Calculated properties

Within DFT (r2SCAN), a Cl substitutional on O adjacent to a Na substitutional on Cu (Cl_O–Na_Cu) in cuprite (Cu₂O) (charge +1, atom: Na with 3 O at 2.14 to 2.32 Å, 1 Cl at 2.51 Å and 2 Cu at 2.61 to 2.67 Å, part of the defect) is found to have a ground-state q_Bader(Na) of 0.84 e.

Na on Zn's site next to Na on Zn's site in zinc-blende ZnS (space group F-43m) (charge 0, atom: Na with 6 S at 2.59 to 3.24 Å and 3 Zn at 2.90 to 3.00 Å, part of the defect) was studied in DFT (r2SCAN), where its ground-state q_Bader(Na) equals 0.83 e.

Within r2SCAN (VASP), interstitial Na at the double Shockley stacking fault (6,2) on (0001) in SiC (space group P63mc) (4H polytype, Zhdanov numbers counted towards the Si face, charge +1) is found to have a q_Bader(Na) at the lowest-energy site near the fault centre of 0.7 e and a nearest-neighbour Na-C distance at the most stable site near the middle of the fault of 1.986 Å.